First-principles data

gas-phase reaction Pb(NMe2)2 → Pb(NMe2) + NMe2 | a collision-limit estimate on PBE0-D3(BJ) (remark: not checked against measurements) | upper-bound log10 k(p→∞) at 200 °C, with k in s⁻¹: -0.8 | upper-bound log10 k(p→∞) at 300 °C, with k in s⁻¹: 2.7 | upper-bound log10 k(p→∞) at 400 °C, with k in s⁻¹: 5.1
gas-phase reaction SiMe3Cl → SiMe2Cl + Me | a collision-limit estimate on ωB97M(2)//PBE0-D3(BJ) (remark: not checked against measurements) | upper-bound log10 k(p→∞) at 200 °C, with k in s⁻¹: -24.6 | upper-bound log10 k(p→∞) at 300 °C, with k in s⁻¹: -17.0 | upper-bound log10 k(p→∞) at 400 °C, with k in s⁻¹: -11.7
gas-phase reaction ReCl2 → ReCl + Cl | a collision-limit estimate on CCSD(T)//PBE0-D3(BJ) (remark: not checked against measurements; a ground state's spin is unsure) | upper-bound log10 k(p→∞) at 200 °C, with k in s⁻¹: -32.9 | upper-bound log10 k(p→∞) at 300 °C, with k in s⁻¹: -24.3 | upper-bound log10 k(p→∞) at 400 °C, with k in s⁻¹: -18.2
the gas-phase reaction ZnCl(OiPr) → Zn(OiPr) + Cl | a collision-limit estimate on r²SCAN-D4//PBE0-D3(BJ) (remark: not checked against measurements) | upper-bound log10 k(p→∞) at 200 °C, with k in s⁻¹: -31.0 | upper-bound log10 k(p→∞) at 300 °C, with k in s⁻¹: -22.6 | upper-bound log10 k(p→∞) at 400 °C, with k in s⁻¹: -16.8